Simulation summary

[GFN1-xTB (tight binding)] Nb2WMoS8 (P-6m2), +1% uniaxial strain along [11-20], other dimensions held (remark: doubtful: it relaxed to a cell whose proportions differ from the given one's by over 8%): N(E) within ~0.4 eV of E_F = 0.485 states/eV per atom, E_strained − E_unstrained = 0.821 meV atom⁻¹, applied uniaxial stress (σ > 0 for tension) = 1.367 GPa
[GGA-PBE] FeMnNi9Pd (P4mm, tetragonal): N(E) within ~0.4 eV of E_F = 1.108 states/eV per atom, spin polarization ratio near the Fermi energy = -42.79 %, largest local spin magnetic moment μ_spin = 3.237 μB
[SCAN] IrMn (P4/mmm, tetragonal): N(E) within ~0.4 eV of E_F = 0.976 states/eV per atom, largest local spin magnetic moment μ_spin = 2.979 μB
[LDA] C4Ge2Pb3Si3 (P3m1, trigonal), in the unit cell of Sn3Si3C4Ge2: N(E) within ~0.4 eV of E_F = 0.185 states/eV per atom